Sr3SnO in P63/mmc / HSE06 / computed bandgap: 1.17 eV
Hf$_4$AsN$_4$Te(100) slab in P2/c, no. 13 / r2SCAN / work function φ: 5.20 eV
U$_2$B$_2$O$_{11}$Se in P$\bar{1}$, no. 2 / HSE06 / computed bandgap: 3.57 eV
NbGeAs in P4/nmm, no. 129 / revTPSS / atomic volume: 16.7 Å^3/atom